Calculated properties

According to DD-PBE0 on HSE06 geometries, the point defect Cr_Ga in cubic gallium(III) arsenide (charge 0, spin 3/2, about C3v symmetry, nucleus: Cr with 4 As at 2.46 to 2.47 Å, part of the defect and with the most spin) (remark: transition-metal guests' couplings missed their lab check; the orbital term is left out, and may be large) has an A_iso(⁵³Cr) of 11.9 MHz and a chromium-53 anisotropic hyperfine coupling T (A∥ = a_iso + 2T) of -3.81 MHz.